Simulation summary

Calculations on hexagonal CsCr3F9 (cesium chromium fluoride) in P6/mmm with r²SCAN+U yield a mean Bader atomic volume of cesium of 34.4 Å³, a mean Bader atomic volume of chromium of 8.1 Å³ and a mean Bader atomic volume of fluorine of 14.4 Å³.
With r²SCAN+rVV10, we obtain for monoclinic C11H11N5O7 in Cc a mean Bader atomic volume of carbon of 9.1 Å³, a mean Bader atomic volume of hydrogen of 5.4 Å³, a mean Bader atomic volume of oxygen of 15.7 Å³ and a mean Bader atomic volume of nitrogen of 9.0 Å³.
With r2SCAN, we obtain for tetragonal Sc-Hf-Ir compound Sc3HfIr12 in P4/mmm a mean Bader atomic volume of scandium of 8.7 Å³, a mean Bader atomic volume of hafnium of 10.7 Å³ and a mean Bader atomic volume of iridium of 17.1 Å³.
With r²SCAN+rVV10, we obtain for monoclinic RbHg5Cl11 (rubidium mercury chloride) in C2/m a mean Bader atomic volume of rubidium of 27.7 Å³, a mean Bader atomic volume of mercury of 21.9 Å³ and a mean Bader atomic volume of chlorine of 29.1 Å³.
With r2SCAN, we obtain for Ta2GaSb3 in P-4m2 a mean Bader atomic volume of tantalum of 16.4 Å³, a mean Bader atomic volume of gallium of 16.1 Å³ and a mean Bader atomic volume of antimony of 24.4 Å³.
With r2SCAN, we obtain for tetragonal Ta-Sn compound Ta2Sn in I4/mmm a mean Bader atomic volume of tantalum of 18.0 Å³ and a mean Bader atomic volume of tin of 20.9 Å³.
Calculations on orthorhombic In3Cu2NiZr2Sc in Amm2 with r2SCAN yield a mean Bader atomic volume of scandium of 11.8 Å³, a mean Bader atomic volume of zirconium of 15.9 Å³, a mean Bader atomic volume of nickel of 16.0 Å³, a mean Bader atomic volume of copper of 19.5 Å³ and a mean Bader atomic volume of indium of 21.5 Å³.
With r2SCAN, we obtain for orthorhombic Cu-Au-Ga compound Cu3Au4Ga in Cmmm a mean Bader atomic volume of copper of 11.2 Å³, a mean Bader atomic volume of gold of 19.4 Å³ and a mean Bader atomic volume of gallium of 15.6 Å³.
With r2SCAN, we obtain for orthorhombic V-W-Al compound V4W3Al in Pmmm a mean Bader atomic volume of vanadium of 10.8 Å³, a mean Bader atomic volume of tungsten of 19.7 Å³ and a mean Bader atomic volume of aluminum of 12.8 Å³.
With r2SCAN, we obtain for Ag2Zn(SCN)4 in C2/c a mean Bader atomic volume of silver of 23.5 Å³, a mean Bader atomic volume of zinc of 11.2 Å³, a mean Bader atomic volume of carbon of 11.0 Å³, a mean Bader atomic volume of nitrogen of 20.4 Å³ and a mean Bader atomic volume of sulfur of 26.5 Å³.
With r²SCAN+rVV10, we obtain for monoclinic CsDy(C2O4)(SO4)·H2O in P21/c a mean Bader atomic volume of cesium of 35.6 Å³, a mean Bader atomic volume of dysprosium of 13.0 Å³, a mean Bader atomic volume of hydrogen of 1.7 Å³, a mean Bader atomic volume of carbon of 4.9 Å³, a mean Bader atomic volume of sulfur of 3.4 Å³ and a mean Bader atomic volume of oxygen of 15.8 Å³.
Calculations on trigonal MgHgS2 (magnesium mercury sulfide) in P3m1 with r2SCAN yield a mean Bader atomic volume of magnesium of 6.5 Å³, a mean Bader atomic volume of mercury of 24.7 Å³ and a mean Bader atomic volume of sulfur of 33.1 Å³.